diamond-structure Ge (Fd-3m) in which Be replaces 0.781% of the atoms (N_Be = 3.4×10²⁰ cm⁻³), non-SOC calculation, ordered array of neutral impurities, host at its undoped r2SCAN lattice constants, conduction band edge defined at L by LAK on r2SCAN geometries (remark: not checked against measurements) -> dopant scattering potential for holes (rms matrix element times cell volume, between states 0.48 Å⁻¹ apart and 0.28 eV from the band edge) 73 eV Å³
Si3Ge (P-4m2) with Ga on 0.694% of the Si sites (2.5×10²⁰ cm⁻³), ordered alloy, periodic array of neutral dopants, site beside 2 Si and 2 Ge, at the undoped r2SCAN lattice, site symmetry mm2, no spin-orbit coupling by TASK on r2SCAN geometries (remark: not checked against measurements; another form is close in energy, and other methods may prefer it) -> dopant scattering potential for holes (rms matrix element times cell volume, between states 0.40 Å⁻¹ apart and 0.08 eV from the band edge) 220 eV Å³